According to r2SCAN+rVV10, strontium scandium selenide (SrSc2Se4) (space group P2/m, monoclinic) has a density of 4.36 g/cm³, an energy above competing phases of 44 meV/atom and a cohesive energy of 5.09 eV/atom.

At the r²SCAN level, MoGeSi (space group I4mm, tetragonal) shows a density of 7.67 g/cm³, an energy above competing phases of 58 meV/atom, a cohesive energy of 4.98 eV/atom and a states at Fermi level of 0.07 per eV per atom.

According to r²SCAN, zirconium nitride (Zr5N4) (space group I4/m, tetragonal) has a density of 7.02 g/cm³, an energy above competing phases of 5 meV/atom, a cohesive energy of 7.04 eV/atom and a states at Fermi level of 0.51 per eV per atom.

At the r²SCAN level, Ruddlesden–Popper Sr4V3O10 shows a density of 5.37 g/cm³, an energy above competing phases of 0 meV/atom and a cohesive energy of 5.96 eV/atom.